Relaxed structures from a DFT study of Sr on Al's site in InAl3P4 (P-43m)

They can include metastable forms and reference structures, such as a clean host or a free molecule. Learned potentials proposed many of the starting structures, and made any amorphous part.

A periodic cell (Al35In12P48Sr, atomic moments summing to 0.5 μB), relaxed in r2SCAN:
96
Lattice="5.5794 11.1589 5.5794 5.5794 5.5794 -11.1589 -5.5794 11.1589 -5.5794" pbc="T T T"
Al 0.009 13.956 -13.963
P 4.093 12.622 -12.617
P 1.446 15.324 -12.632
Al 2.787 13.969 -11.171
In 5.542 11.171 -11.143
In -0.03 16.723 -11.104
Al 2.827 19.577 -11.134
P 4.009 9.772 -9.78
P 1.463 12.632 -9.739
P -1.468 15.241 -9.678
P 4.127 15.289 -9.715
P 1.465 18.209 -9.717
P 4.164 20.868 -9.678
Sr 5.735 7.906 -8.481
Al 2.775 11.168 -8.403
Al 5.581 13.943 -8.378
Al 0.05 13.955 -8.414
Al 2.791 16.742 -8.385
Al 5.587 19.52 -8.373
Al 2.791 22.32 -8.383
P -1.384 12.604 -7.12
P 4.119 12.611 -7.056
P 1.468 15.284 -7.052
P 4.123 18.191 -7.054
P 7.017 20.858 -7.069
P 4.124 23.787 -7.056
P 1.453 9.704 -7.049
P 7.034 15.283 -7.041
P 1.458 20.864 -7.048
P 7.185 9.809 -6.946
P 3.801 6.819 -6.788
Al -2.66 14.005 -5.709
In 0.003 5.577 -5.579
In 0.017 11.159 -5.598
In 5.593 11.159 -5.603
Al 2.794 13.937 -5.599
Al 8.369 13.954 -5.583
In 0.008 16.742 -5.608
In 5.572 16.735 -5.587
Al 2.799 19.526 -5.603
Al 8.335 19.569 -5.594
In 5.589 22.328 -5.606
Al 2.698 8.384 -5.505
P -3.62 12.185 -4.602
P -1.361 9.612 -4.157
P 1.479 18.176 -4.155
P 4.143 20.857 -4.157
P 1.42 7.008 -4.068
P 4.123 9.71 -4.136
P 1.46 12.613 -4.132
P 7.034 12.625 -4.122
P -1.446 15.297 -4.135
P 4.119 15.266 -4.141
P 9.705 15.308 -4.118
P 7.031 18.185 -4.134
Al 2.791 5.567 -2.785
Al 5.578 8.374 -2.804
Al -2.638 11.041 -2.793
Al 2.776 11.137 -2.797
Al 0.002 13.943 -2.808
Al 5.537 13.904 -2.802
Al 2.792 16.716 -2.804
Al 8.261 16.671 -2.764
Al -2.752 16.773 -2.762
Al 0.025 19.509 -2.841
Al 5.586 19.522 -2.802
Al 2.815 22.311 -2.829
Al 0.012 8.32 -2.743
P 1.439 4.132 -1.454
P 4.121 7.041 -1.471
P -1.461 12.622 -1.469
P 4.087 12.594 -1.462
P 1.446 15.28 -1.464
P -1.416 18.246 -1.466
P 4.129 18.175 -1.481
P 1.504 20.805 -1.529
P 1.452 9.694 -1.446
P 6.959 15.207 -1.45
In -0.026 22.223 -0.13
Al 2.788 8.361 0.002
In 0.004 11.166 -0.003
In 5.577 11.16 -0.018
Al 2.782 13.947 -0.005
Al 8.364 13.936 -0.01
In -0.005 16.747 -0.011
Al 2.811 19.495 -0.015
P 4.135 9.7 1.443
P 7.037 12.604 1.449
P 4.121 15.277 1.449
P 1.462 18.199 1.447
P 1.464 7.029 1.457
P 1.463 12.611 1.455
Al 2.793 11.148 2.78
Al 5.585 13.944 2.777
Al 2.786 16.732 2.781
P 4.113 12.63 4.113

A periodic cell (Al17In6P24Sr, charge +1, atomic moments summing to 1 μB), relaxed in r2SCAN with forces of up to 0.13 eV/Å left:
48
Lattice="-5.5794 -5.5794 5.5794 -5.5794 5.5794 5.5794 -5.5794 0 -11.1589" pbc="T T T"
P -9.7 4.117 -7.032
P -7.279 1.207 -6.826
In -5.546 -0.059 -5.571
In -11.129 -5.57 -5.534
Al -8.346 -2.848 -5.548
Al -8.456 2.738 -5.531
P -9.625 -4.17 -4.124
P -7 -1.498 -4.104
P -9.75 1.416 -4.051
P -12.606 4.113 -4.11
Al -2.784 -0.027 -2.792
Al -8.218 0.074 -2.823
Al -11.181 2.788 -2.762
Al -5.568 -2.789 -2.741
Sr -11.368 -2.398 -2.598
P -7.015 -4.156 -1.457
P -12.606 1.42 -1.464
P -9.686 4.101 -1.474
P -4.106 -1.461 -1.445
P -6.95 1.509 -1.446
P -9.273 -1.127 -1.103
In -5.556 -0.008 -0.003
Al -8.342 2.806 -0.019
Al -8.237 -2.855 0.09
In -11.164 0.07 0.097
P -9.682 -4.152 1.44
P -12.615 -1.498 1.415
P -6.987 -1.422 1.507
P -4.119 1.437 1.47
P -9.669 1.512 1.485
P -7.02 4.123 1.45
Al -11.135 -2.788 2.725
Al -5.629 -2.81 2.834
Al -2.847 -0.088 2.793
Al -13.927 -0.025 2.77
Al -8.353 0.023 2.787
Al -5.563 2.806 2.769
P -9.734 -1.435 4.044
P -7.048 -4.171 4.138
P -4.141 -1.552 4.139
P -7.027 1.494 4.101
Al -8.487 -2.859 5.469
In -5.509 0.037 5.492
In -11.151 -0.023 5.566
Al -8.351 2.803 5.59
P -7.464 -1.092 6.627
P -9.776 1.522 7.005
Al -8.512 0.107 8.38

A periodic cell (Al17In6P24Sr, atomic moments summing to 0.5 μB), relaxed in r2SCAN with forces of up to 0.10 eV/Å left:
48
Lattice="-5.5794 -5.5794 5.5794 -5.5794 5.5794 5.5794 -5.5794 0 -11.1589" pbc="T T T"
P -7.051 -1.463 -9.685
P -7.22 1.258 -6.882
Al -8.304 -2.85 -5.578
In -5.571 -0.042 -5.568
Al -8.41 2.726 -5.552
In -11.137 5.517 -5.585
P -9.48 -4.351 -4.268
P -7.027 -1.48 -4.104
P -9.732 1.439 -4.067
Sr -11.377 -2.653 -3.095
Al -5.578 2.745 -2.852
Al -5.597 -2.806 -2.775
Al -2.803 -0.025 -2.784
Al -11.168 2.79 -2.782
Al -8.318 0.007 -2.749
P -7.041 -4.144 -1.454
P -4.143 -1.464 -1.453
P -12.584 1.427 -1.487
P -7 1.481 -1.452
P -9.694 4.106 -1.465
P -9.545 -1.368 -1.349
Al -8.341 -2.791 0.021
In -11.127 -0.023 0.003
In -5.604 -0.024 -0.005
Al -8.374 2.784 -0.01
P -9.678 -4.157 1.444
P -12.583 -1.526 1.414
P -7.043 4.123 1.446
P -7.049 -1.44 1.49
P -4.135 1.416 1.464
P -9.722 1.482 1.454
Al -5.588 2.792 2.741
Al -5.671 -2.779 2.834
Al -13.871 -0.088 2.784
Al -2.858 -0.081 2.845
Al -8.392 0.03 2.764
P -9.776 -1.427 4.036
P -7.066 1.51 4.088
P -4.126 4.071 4.092
P -7.065 -4.159 4.163
P -4.177 -1.547 4.175
Al -8.539 -2.835 5.466
In -5.535 0.097 5.498
In -11.182 -0.001 5.57
Al -8.391 2.814 5.594
P -7.56 -0.996 6.58
P -9.812 1.538 7.029
Al -8.528 0.129 8.412

A periodic cell (Al35In12P48Sr, atomic moments summing to 0.5 μB), relaxed in r2SCAN:
96
Lattice="5.5794 11.1589 5.5794 5.5794 5.5794 -11.1589 -5.5794 11.1589 -5.5794" pbc="T T T"
Al 0.005 13.954 -13.949
P 4.082 12.651 -12.653
P 1.454 15.296 -12.618
Al 2.781 13.977 -11.163
In -0.013 16.738 -11.148
Al 2.828 19.535 -11.14
P 3.624 10.162 -10.152
P 1.392 12.687 -9.737
P -1.48 15.281 -9.697
P 4.132 15.281 -9.707
P 1.466 18.191 -9.707
P 4.14 20.866 -9.688
Sr 5.399 8.508 -8.682
Al 5.579 13.945 -8.374
Al -0.02 13.993 -8.378
Al 2.787 16.729 -8.376
Al -0.001 19.512 -8.377
Al 5.554 19.501 -8.403
Al 2.785 22.313 -8.37
Al 2.649 11.281 -8.322
P -1.407 12.603 -7.094
P 6.958 20.886 -7.111
P 1.462 9.685 -7.028
P 4.133 12.605 -7.036
P 1.466 15.275 -7.038
P 7.035 15.268 -7.03
P 4.118 18.184 -7.046
P 9.706 18.181 -7.02
P 1.453 20.852 -7.045
P 4.105 23.792 -7.049
P 3.924 6.886 -6.902
P 7.203 9.81 -6.925
Al 8.223 19.49 -5.702
In -0.001 5.579 -5.572
In 0.003 11.16 -5.583
In 5.613 11.158 -5.561
Al -2.702 13.901 -5.608
Al 2.791 13.934 -5.58
Al 8.381 13.945 -5.571
In 0.017 16.732 -5.581
In 5.572 16.727 -5.586
Al 2.793 19.522 -5.594
In 5.55 22.334 -5.596
Al 2.746 8.322 -5.524
P -3.865 12.405 -4.286
P 1.425 7.006 -4.064
P -1.4 9.65 -4.143
P 4.128 9.688 -4.136
P 1.465 12.602 -4.121
P 7.037 12.633 -4.102
P -1.435 15.28 -4.127
P 4.123 15.268 -4.131
P 9.704 15.289 -4.117
P 1.479 18.184 -4.135
P 7.036 18.179 -4.12
P 4.134 20.849 -4.14
Al 2.786 5.56 -2.772
Al 0.015 8.364 -2.781
Al -2.703 11.088 -2.792
Al 2.792 11.129 -2.796
Al 0.01 13.938 -2.79
Al 5.543 13.914 -2.782
Al 2.793 16.719 -2.794
Al 0.038 19.531 -2.816
Al 5.583 19.524 -2.794
Al 2.806 22.308 -2.806
Al 8.31 16.668 -2.749
Al -2.718 16.754 -2.747
P 4.127 7.022 -1.452
P -1.439 12.607 -1.454
P 4.096 12.588 -1.452
P 1.456 15.278 -1.451
P -1.405 18.245 -1.461
P 4.129 18.18 -1.471
P 1.488 20.836 -1.49
P 1.462 4.086 -1.429
P 1.464 9.69 -1.444
P 6.968 15.224 -1.443
In 0.061 5.684 -0.087
Al 2.806 8.362 0.004
In 0.013 11.157 -0.001
In 5.585 11.156 -0.008
Al 2.784 13.939 0.003
Al 8.351 13.943 0.007
In -0.003 16.739 -0.003
Al 2.808 19.513 -0.011
In 0.039 22.266 -0.019
P 1.456 18.202 1.445
P 1.484 7.029 1.481
P 4.137 9.7 1.452
P 1.47 12.598 1.464
P 7.031 12.605 1.466
P 4.124 15.271 1.456
Al 2.796 11.135 2.796
Al 5.574 13.939 2.795
Al 2.78 16.734 2.757

A periodic cell (Al17In6P24Sr, atomic moments summing to 0.5 μB), relaxed in r2SCAN with forces of up to 0.18 eV/Å left:
48
Lattice="-5.5794 -5.5794 5.5794 -5.5794 5.5794 5.5794 -5.5794 0 -11.1589" pbc="T T T"
P -7.289 1.142 -6.766
In -11.08 0.067 -5.655
Al -8.317 -2.859 -5.554
In -11.111 5.527 -5.575
In -5.54 -0.092 -5.526
Al -8.429 2.722 -5.514
P -9.543 -4.288 -4.209
P -7.017 -1.511 -4.075
P -12.614 4.108 -4.11
P -9.744 1.43 -4.037
Sr -11.513 -2.676 -2.932
Al -2.792 -0.038 -2.787
Al -5.573 2.746 -2.848
Al -11.18 2.782 -2.755
Al -8.307 -0.002 -2.748
P -4.125 -1.478 -1.451
P -12.59 1.415 -1.46
P -6.985 1.47 -1.451
P -9.679 4.095 -1.463
P -7.035 -4.161 -1.44
P -9.536 -1.374 -1.346
Al -8.329 -2.794 0.025
In -11.106 -0.022 0.017
In -5.579 -0.028 -0.004
Al -8.354 2.775 -0.009
P -9.672 -4.161 1.449
P -12.586 -1.519 1.419
P -7.026 -1.449 1.487
P -4.108 1.414 1.468
P -9.7 1.477 1.464
P -7.026 4.11 1.451
Al -5.66 -2.806 2.826
Al -13.886 -0.069 2.773
Al -2.86 -0.116 2.832
Al -8.368 0.017 2.768
Al -11.164 2.749 2.825
Al -5.567 2.784 2.752
P -9.755 -1.442 4.036
P -7.037 1.492 4.09
P -4.101 4.069 4.099
P -7.051 -4.182 4.154
P -4.168 -1.575 4.163
Al -8.505 -2.844 5.462
In -11.164 -0.019 5.569
Al -8.366 2.798 5.588
P -7.512 -1.017 6.576
P -9.787 1.52 7.021
Al -8.5 0.113 8.397

A periodic cell (Al35In12P48Sr, atomic moments summing to 0.5 μB), relaxed in r2SCAN:
96
Lattice="5.5794 11.1589 5.5794 5.5794 5.5794 -11.1589 -5.5794 11.1589 -5.5794" pbc="T T T"
Al 0.014 13.954 -13.946
P 4.088 12.644 -12.634
P 1.47 15.293 -12.62
Al 2.789 13.978 -11.155
Al -2.794 13.939 -11.145
In 0.014 16.715 -11.126
Al 2.842 19.535 -11.14
P 3.643 10.166 -10.169
P 1.393 12.692 -9.729
P -1.467 15.272 -9.682
P 4.148 15.28 -9.705
P 1.482 18.19 -9.702
P 4.152 20.866 -9.686
Sr 5.313 8.519 -8.568
Al 0.019 8.365 -8.373
Al -2.76 11.147 -8.372
Al 5.591 13.944 -8.367
Al -0.018 13.985 -8.356
Al 2.802 16.726 -8.372
Al 0.017 19.515 -8.375
Al 5.562 19.5 -8.398
Al 2.797 22.312 -8.368
Al 2.661 11.284 -8.332
P -1.403 12.597 -7.069
P 6.968 20.884 -7.108
P 1.483 9.683 -7.027
P 4.144 12.6 -7.033
P 1.474 15.278 -7.033
P 7.05 15.268 -7.028
P 4.131 18.18 -7.039
P 1.467 20.854 -7.036
P 4.116 23.79 -7.045
P 7.222 9.814 -6.924
P 3.893 6.819 -6.833
Al 8.239 19.486 -5.706
In 0.007 5.577 -5.566
Al -2.76 8.359 -5.586
In -5.522 11.127 -5.581
In 0.019 11.152 -5.575
In 5.633 11.156 -5.559
Al -2.706 13.904 -5.59
Al 2.804 13.938 -5.58
Al 8.394 13.945 -5.567
In 0.028 16.736 -5.577
In 5.59 16.725 -5.581
Al 2.809 19.521 -5.587
In 5.561 22.334 -5.593
Al 2.744 8.315 -5.503
P -3.916 12.473 -4.235
P -1.401 9.661 -4.13
P 4.142 9.685 -4.136
P 1.482 12.6 -4.122
P 7.047 12.633 -4.098
P -1.417 15.281 -4.124
P 4.134 15.27 -4.128
P 9.716 15.29 -4.115
P 1.492 18.186 -4.129
P 7.057 18.177 -4.113
P 4.147 20.853 -4.134
P 1.417 7.01 -4.046
Al 0.006 2.779 -2.783
Al 2.8 5.564 -2.77
Al 0.009 8.368 -2.764
Al -2.714 11.116 -2.8
Al 2.8 11.122 -2.795
Al 0.026 13.938 -2.789
Al 5.547 13.909 -2.779
Al 2.808 16.724 -2.789
Al 0.051 19.534 -2.806
Al 8.312 16.648 -2.743
Al -2.702 16.755 -2.75
P 4.143 7.027 -1.454
P -1.425 12.609 -1.454
P 4.103 12.581 -1.452
P -1.393 18.244 -1.455
P 4.145 18.185 -1.466
P 1.494 20.843 -1.476
P 1.482 4.085 -1.437
P 1.474 9.688 -1.437
P 6.97 15.212 -1.434
P 1.471 15.28 -1.449
In 0.092 5.674 -0.083
Al 2.821 8.361 0.007
In 0.025 11.161 0.001
In 5.596 11.157 -0.003
Al 2.795 13.936 0.003
In 0.012 16.74 0.001
P 1.497 7.034 1.486
P 4.15 9.699 1.456
P 1.48 12.601 1.469
P 7.045 12.601 1.473
P 4.13 15.267 1.461
P 1.47 18.205 1.45
Al 2.808 11.136 2.796
Al 2.791 16.733 2.763
P 4.138 12.6 4.137

A periodic cell (Al17In6P24Sr, charge -1), relaxed in r2SCAN with forces of up to 0.12 eV/Å left:
48
Lattice="-5.5794 -5.5794 5.5794 -5.5794 5.5794 5.5794 -5.5794 0 -11.1589" pbc="T T T"
P -7.043 -1.447 -9.679
P -9.756 -1.525 -6.979
P -7.277 1.224 -6.83
Al -8.298 -2.831 -5.605
In -5.585 -0.052 -5.544
Al -8.444 2.742 -5.55
P -9.439 -4.37 -4.327
P -7.028 -1.492 -4.076
P -9.737 1.441 -4.07
Sr -11.162 -2.742 -2.816
Al -2.793 -0.009 -2.782
Al -8.291 0.057 -2.757
Al -11.157 2.793 -2.782
Al -5.581 -2.791 -2.743
P -12.581 1.443 -1.498
P -6.972 1.522 -1.46
P -7.032 -4.146 -1.446
P -4.132 -1.442 -1.431
P -9.678 4.118 -1.45
P -9.419 -1.241 -1.225
In -11.145 0.029 0.023
In -5.603 0.004 0.011
Al -8.357 2.792 0.007
Al -8.289 -2.776 0.062
P -9.678 -4.146 1.437
P -12.575 -1.524 1.402
P -7.028 4.145 1.446
P -7.013 -1.431 1.527
P -4.122 1.441 1.458
P -9.717 1.501 1.479
Al -11.124 -2.792 2.734
Al -13.866 -0.08 2.765
Al -2.874 -0.073 2.836
Al -8.371 0.046 2.791
Al -5.577 2.797 2.751
Al -5.633 -2.79 2.851
P -9.74 -1.429 4.047
P -7.035 1.518 4.097
P -4.125 4.094 4.083
P -7.067 -4.145 4.16
Al -8.46 -2.762 5.522
In -5.598 0.049 5.549
In -11.136 0.003 5.577
Al -8.375 2.805 5.597
In -5.568 5.526 5.55
P -7.34 -1.205 6.793
P -9.78 1.532 7.046
Al -8.457 0.074 8.346

A periodic cell (Al17In6P24Sr, charge +2, net moment 3 μB), relaxed in HSE06:
48
Lattice="-5.5794 -5.5794 5.5794 -5.5794 5.5794 5.5794 -5.5794 0 -11.1589" pbc="T T T"
P -7.413 1.026 -6.655
Al -8.373 -2.852 -5.545
In -5.433 -0.091 -5.548
Al -8.515 2.777 -5.471
P -9.664 -4.13 -4.083
P -7.019 -1.479 -4.135
P -9.78 1.408 -4.043
Al -2.76 -0.039 -2.802
Al -8.221 0.089 -2.834
Al -11.202 2.793 -2.76
Sr -11.54 -2.515 -2.533
P -7.01 -4.148 -1.494
P -4.098 -1.464 -1.468
P -12.632 1.436 -1.464
P -6.933 1.493 -1.462
P -9.66 4.083 -1.503
P -9.332 -1.172 -1.168
In -16.681 0.023 0.036
In -5.533 -0.016 -0.016
Al -8.326 2.783 -0.037
Al -8.218 -2.856 0.068
In -11.204 0.066 0.06
P -9.651 -4.137 1.446
P -12.611 -1.502 1.408
P -9.67 1.486 1.444
P -7.013 4.114 1.424
P -6.986 -1.422 1.476
P -4.09 1.444 1.465
Al -11.126 -2.788 2.722
Al -2.887 -0.161 2.743
Al -13.929 -0.013 2.748
Al -5.641 -2.81 2.807
Al -8.356 0.009 2.762
Al -11.133 2.79 2.804
Al -5.571 2.793 2.751
P -9.73 -1.434 4.037
P -7.028 -4.18 4.129
P -4.163 -1.564 4.148
P -7.038 1.48 4.085
P -4.114 4.1 4.109
Al -8.478 -2.859 5.436
In -11.152 -0.019 5.546
In -5.518 0.042 5.483
Al -8.356 2.794 5.568
P -7.465 -1.078 6.626
P -9.781 1.519 6.989
P -7.01 4.111 7.011
Al -8.524 0.125 8.386

A periodic cell (Al17In6P24Sr, charge +1), relaxed in HSE06 with forces of up to 0.10 eV/Å left:
48
Lattice="-5.5794 -5.5794 5.5794 -5.5794 5.5794 5.5794 -5.5794 0 -11.1589" pbc="T T T"
P -9.701 -1.556 -7.008
P -7.171 1.334 -6.964
Al -8.312 -2.874 -5.578
In -5.596 -0.038 -5.607
Al -8.427 2.702 -5.576
In -11.139 5.547 -5.551
P -9.574 -4.234 -4.187
P -7.01 -1.507 -4.112
P -9.745 1.406 -4.076
P -12.62 4.104 -4.113
Sr -11.174 -2.344 -2.791
Al -2.788 -0.04 -2.792
Al -8.214 0.078 -2.833
Al -11.161 2.788 -2.788
Al -5.579 -2.801 -2.747
P -7.041 -4.165 -1.468
P -12.578 1.403 -1.504
P -9.697 4.102 -1.466
P -4.118 -1.472 -1.446
P -6.955 1.495 -1.441
P -9.255 -1.098 -1.055
In -5.565 -0.028 0.008
Al -8.365 2.788 -0.02
Al -8.243 -2.881 0.11
In -11.213 0.043 0.107
P -9.695 -4.185 1.437
P -12.619 -1.55 1.427
P -7.039 4.104 1.443
P -6.999 -1.443 1.515
P -4.121 1.415 1.47
P -9.686 1.488 1.482
Al -11.123 -2.812 2.729
Al -5.623 -2.81 2.849
Al -13.922 -0.065 2.761
Al -2.821 -0.069 2.819
Al -8.371 0.005 2.79
Al -5.582 2.779 2.75
P -7.046 -4.184 4.144
P -9.743 -1.446 4.062
P -7.058 1.489 4.101
P -4.146 4.072 4.115
Al -8.497 -2.88 5.471
In -5.52 0.043 5.467
In -11.171 -0.026 5.57
Al -8.377 2.793 5.602
P -7.491 -1.084 6.622
P -9.788 1.501 7.023
Al -8.53 0.082 8.408

A periodic cell (Al17In6P24Sr, net moment 1 μB), relaxed in HSE06:
48
Lattice="-5.5794 -5.5794 5.5794 -5.5794 5.5794 5.5794 -5.5794 0 -11.1589" pbc="T T T"
P -7.067 -1.461 -9.65
P -9.764 -1.502 -6.952
P -7.156 1.337 -6.955
Al -8.215 -2.762 -5.658
In -5.589 -0.002 -5.566
Al -8.396 2.73 -5.581
P -9.225 -4.596 -4.534
P -7.017 -1.46 -4.083
P -9.706 1.438 -4.095
Sr -11.034 -2.869 -3.198
Al -5.572 -2.793 -2.765
Al -2.798 -0.01 -2.77
Al -11.124 2.795 -2.806
Al -8.306 0.047 -2.735
P -12.549 1.429 -1.506
P -7.028 -4.128 -1.444
P -4.139 -1.447 -1.43
P -6.982 1.511 -1.442
P -9.698 4.125 -1.446
P -9.513 -1.358 -1.342
Al -8.316 -2.77 0.049
In -11.106 -0.011 -0.004
In -5.603 -0.003 0.021
Al -8.365 2.797 0.009
P -9.668 -4.148 1.445
P -12.546 -1.545 1.389
P -7.035 -1.428 1.521
P -4.137 1.438 1.472
P -9.713 1.485 1.465
P -7.039 4.148 1.45
Al -5.597 2.798 2.748
Al -11.119 -2.816 2.75
Al -13.783 -0.151 2.838
Al -8.385 0.038 2.799
Al -5.641 -2.767 2.851
Al -2.865 -0.038 2.865
P -9.756 -1.429 4.064
P -7.059 1.528 4.1
P -4.117 4.09 4.087
P -7.081 -4.115 4.174
Al -8.49 -2.752 5.548
In -5.66 5.461 5.511
In -11.145 0.008 5.591
In -5.625 0.084 5.557
Al -8.396 2.803 5.607
P -7.355 -1.19 6.824
P -9.796 1.541 7.061
Al -8.47 0.095 8.365

A periodic cell (Al17In6P24Sr, charge -1), relaxed in HSE06 with forces of up to 0.10 eV/Å left:
48
Lattice="-5.5794 -5.5794 5.5794 -5.5794 5.5794 5.5794 -5.5794 0 -11.1589" pbc="T T T"
P -7.049 -1.451 -9.687
P -9.748 -1.535 -6.974
P -7.278 1.221 -6.845
Al -8.296 -2.844 -5.598
In -5.588 -0.06 -5.553
Al -8.448 2.735 -5.555
P -9.479 -4.34 -4.297
P -7.028 -1.495 -4.073
P -9.744 1.435 -4.074
Sr -11.175 -2.714 -2.777
Al -2.792 -0.016 -2.791
Al -8.28 0.068 -2.762
Al -11.162 2.792 -2.789
Al -5.582 -2.791 -2.739
P -12.578 1.436 -1.503
P -6.954 1.531 -1.466
P -9.69 4.127 -1.473
P -7.038 -4.147 -1.448
P -4.126 -1.448 -1.435
P -9.406 -1.224 -1.222
In -11.135 0.044 0.035
In -5.599 -0.001 0.005
Al -8.364 2.798 -0.018
Al -8.282 -2.771 0.06
P -9.67 -4.154 1.422
P -12.571 -1.531 1.392
P -4.125 1.434 1.449
P -7.034 4.135 1.432
P -7.001 -1.435 1.531
P -9.702 1.518 1.488
Al -11.111 -2.792 2.719
Al -13.865 -0.077 2.747
Al -5.581 2.792 2.74
Al -2.88 -0.081 2.828
Al -8.37 0.039 2.789
Al -5.63 -2.794 2.859
P -9.736 -1.436 4.048
P -7.04 1.519 4.09
P -4.13 4.086 4.075
P -7.071 -4.155 4.154
Al -8.457 -2.773 5.519
In -5.6 0.044 5.537
In -11.138 -0.001 5.57
Al -8.375 2.799 5.599
In -5.568 5.526 5.553
P -7.332 -1.22 6.793
P -9.784 1.528 7.046
Al -8.457 0.066 8.339

A periodic cell (Al17In6P24Sr, net moment 1 μB), relaxed in HSE06 with forces of up to 0.12 eV/Å left:
48
Lattice="-5.5794 -5.5794 5.5794 -5.5794 5.5794 5.5794 -5.5794 0 -11.1589" pbc="T T T"
P -7.24 1.269 -6.923
Al -8.347 -2.862 -5.613
In -5.623 -0.063 -5.597
Al -8.468 2.712 -5.596
P -9.565 -4.279 -4.247
P -7.047 -1.512 -4.106
P -9.771 1.415 -4.102
Al -5.594 -2.79 -2.751
Al -2.8 -0.028 -2.808
Al -8.235 0.115 -2.849
Al -11.18 2.786 -2.805
Sr -11.028 -2.531 -2.578
P -7.05 -4.163 -1.476
P -4.133 -1.462 -1.455
P -12.613 1.421 -1.528
P -6.96 1.52 -1.458
P -9.71 4.108 -1.484
P -9.209 -1.011 -1.003
In -5.574 -0.006 -0.003
Al -8.373 2.808 -0.028
Al -8.236 -2.859 0.108
In -11.238 0.09 0.088
P -9.711 -4.174 1.413
P -12.615 -1.552 1.394
P -4.13 1.432 1.443
P -7.041 4.122 1.428
P -1.482 -1.468 1.451
P -6.997 -1.426 1.517
P -9.697 1.506 1.478
Al -11.116 -2.786 2.721
Al -13.921 -0.073 2.73
Al -5.587 2.78 2.743
Al -5.622 -2.818 2.841
Al -2.868 -0.077 2.799
Al -8.374 0.025 2.797
P -7.081 -4.164 4.125
P -9.733 -1.449 4.054
P -7.046 1.497 4.092
P -4.156 4.094 4.085
P -4.169 -1.53 4.152
Al -8.442 -2.798 5.52
In -5.63 -0.006 5.527
In -11.153 -0.021 5.559
Al -8.385 2.782 5.584
In -5.593 5.545 5.563
P -7.275 -1.317 6.847
P -9.785 1.5 7.02
Al -8.471 0.02 8.307

A periodic cell (Al17In6P24Sr, charge +3), relaxed in HSE06 with forces of up to 0.13 eV/Å left:
48
Lattice="-5.5794 -5.5794 5.5794 -5.5794 5.5794 5.5794 -5.5794 0 -11.1589" pbc="T T T"
P -6.99 -1.433 -9.631
P -9.755 -1.587 -6.96
P -7.445 0.957 -6.478
In -5.334 -0.045 -5.539
In -11.169 -5.471 -5.447
Al -8.311 -2.752 -5.44
Al -8.534 2.764 -5.358
P -6.865 -1.468 -4.129
P -9.797 1.37 -3.963
P -9.616 -3.694 -3.632
Al -5.591 2.74 -2.86
Sr -12.403 -2.744 -2.758
Al -8.265 -0.091 -2.843
Al -2.724 -0.013 -2.806
Al -11.171 2.807 -2.683
P -9.573 -1.892 -1.873
P -4.043 -1.466 -1.499
P -6.983 1.392 -1.49
P -9.588 4.118 -1.51
P -15.253 -1.388 -1.358
P -12.625 1.456 -1.382
Al -8.244 -2.861 -0.092
In -11.139 -0.134 -0.109
Al -8.277 2.764 -0.055
In -5.473 -0.001 -0.034
P -9.639 1.363 1.299
P -9.587 -4.073 1.449
P -12.616 -1.462 1.43
P -7.014 -1.418 1.361
P -6.979 4.119 1.432
P -4.032 1.494 1.514
Al -8.326 0.002 2.71
Al -11.029 2.715 2.74
Al -5.67 -2.753 2.758
Al -2.904 -0.159 2.85
Al -13.836 0.078 2.846
Al -5.547 2.852 2.803
P -9.738 -1.441 3.975
P -12.421 1.418 4.131
P -7.028 1.502 4.059
P -7.003 -4.107 4.156
Al -8.5 -2.782 5.411
In -5.516 0.079 5.5
In -11.045 -0.043 5.595
Al -8.302 2.838 5.56
P -7.566 -0.898 6.549
P -9.741 1.596 7.011
Al -8.524 0.229 8.428

A periodic cell (Al17In6P24Sr, charge +3), relaxed in HSE06:
48
Lattice="-5.5794 -5.5794 5.5794 -5.5794 5.5794 5.5794 -5.5794 0 -11.1589" pbc="T T T"
P -6.994 -1.441 -9.632
P -9.772 -1.59 -6.957
P -7.458 0.929 -6.452
In -11.187 -5.499 -5.478
In -5.314 -0.047 -5.535
Al -8.313 -2.742 -5.445
Al -8.54 2.769 -5.35
P -6.861 -1.453 -4.144
P -9.796 1.37 -3.961
P -9.6 -3.686 -3.625
Al -5.592 2.747 -2.859
Sr -12.332 -2.753 -2.752
Al -8.261 -0.09 -2.841
Al -2.725 -0.014 -2.809
Al -11.172 2.802 -2.681
P -9.553 -1.902 -1.877
P -4.045 -1.462 -1.498
P -6.978 1.392 -1.488
P -9.587 4.117 -1.51
P -15.25 -1.402 -1.371
P -12.636 1.458 -1.383
Al -8.236 -2.859 -0.083
In -11.152 -0.108 -0.087
Al -8.274 2.764 -0.056
In -5.476 -0.004 -0.03
P -9.639 1.376 1.31
P -12.623 -1.46 1.428
P -7.015 -1.409 1.372
P -6.981 4.128 1.421
P -9.586 -4.072 1.451
P -4.028 1.489 1.517
Al -8.329 0.006 2.721
Al -11.036 2.726 2.744
Al -5.666 -2.755 2.755
Al -2.914 -0.173 2.849
Al -5.558 2.849 2.788
Al -13.833 0.081 2.854
P -9.745 -1.44 3.981
P -7.009 -4.106 4.149
P -12.42 1.422 4.134
P -7.018 1.502 4.061
Al -8.507 -2.787 5.41
In -5.51 0.094 5.49
In -11.055 -0.04 5.59
Al -8.307 2.829 5.555
P -7.566 -0.896 6.54
P -9.751 1.587 7.001
Al -8.528 0.226 8.425
